Simulation summary

formula; system; method; remark; result
Cl_O defect in a-In-Ga-Zn-O with a cation ratio of In:Ga:Zn = 5:1:3; O site with d(O–Zn) = 1.99 Å and d(O–In) = 2.05, 2.09 Å in the defect-free cell; DFT-r2SCAN; "a learned potential made the glass; not checked against measurements; one site in one model; includes a lasting rearrangement of the glass"; "reaction energy of filling the O vacancy (negative if favourable) (from ½Cl2, charge 0 when empty and +1 when filled, Fermi level at the conduction band minimum) -2.52 eV; reaction energy of filling the O vacancy (negative if favourable) (from ½Cl2, charge +2 when empty and +1 when filled, Fermi level at the conduction band minimum) -2.07 eV"
F on O's site in amorphous In-Ga-Zn oxide (In:Ga:Zn = 2:3:1); at an O site originally bonded to Ga at 1.91 Å, Zn at 1.95 Å, Zn at 1.98 Å, In at 2.20 Å; HISS; "a learned potential made the glass; not checked against measurements; one site in one model; a lower form of another sort isn't counted"; "reaction energy of filling the O vacancy (negative if favourable) (from ½F2, charge 0 when empty and +1 when filled, Fermi level at the conduction band minimum) -3.80 eV; reaction energy of filling the O vacancy (negative if favourable) (from ½F2, charge +2 when empty and +1 when filled, Fermi level at the conduction band minimum) -5.93 eV"
amorphous gallium zinc oxide (1:2 Ga:Zn) with one O replaced by F; at an O position whose bonds measured 1.86 and 1.88 Å to Ga and 1.96 Å to Zn before the defect was introduced; DD-PBE0; "a learned potential made the glass; not checked against measurements; one site in one model"; "reaction energy of filling the O vacancy (negative if favourable) (from ½F2, charge 0 when empty and +1 when filled, Fermi level at the conduction band minimum) -3.81 eV; reaction energy of filling the O vacancy (negative if favourable) (from ½F2, charge +2 when empty and +1 when filled, Fermi level at the conduction band minimum) -5.92 eV"
N on O's site in amorphous Ga-Zn oxide (Ga:Zn = 2:1); at an O site originally bonded to Ga at 1.83 Å, Ga at 1.84 Å, Zn at 2.02 Å; HISS; "a learned potential made the glass; not checked against measurements, and a related check on crystals missed; one site in one model"; "reaction energy of filling the O vacancy (negative if favourable) (from ½N2, charge 0 when empty and -1 when filled, Fermi level at the conduction band minimum) -0.58 eV; reaction energy of filling the O vacancy (negative if favourable) (from ½N2, charge +2 when empty and -1 when filled, Fermi level at the conduction band minimum) -2.75 eV"